First-principles data

Task: estimate the B3LYP-D4/C-PCM with 12 explicit outer waters result for the [Y(C2O4)(H2O)7]⁺ cation in water (tricapped trigonal prismatic, singlet, ligand bound by 2 carboxyl O; ligand, in any protonation state: oxalate).
Answer: mean coordination bond length ⟨Y–O(carboxyl)⟩ 2.402 Å, ⟨r(Y–OH2)⟩ 2.477 Å, total number of HBs donated to the outer solvating waters 13 and H-bond count with outer waters (solute as acceptor) 7

Q: What does B3LYP-D4/C-PCM with 12 explicit outer waters give for the [Y(C4H4O6)(H2O)5]⁺ cation in water (dodecahedral, singlet, ligand bound by 1 alcohol OH and 2 carboxyl O, protonated at alcohol O and coordinated alcohol O; ligand, in any protonation state: L-tartrate)?
A: The mean coordination bond length ⟨Y–O(carboxyl)⟩ is 2.341 Å, the mean bond length from Y to the ligand's alcohol OH is 2.458 Å, the ⟨r(Y–OH2)⟩ is 2.404 Å, the total number of HBs donated to the outer solvating waters is 8 and the H-bond count with outer waters (solute as acceptor) is 4.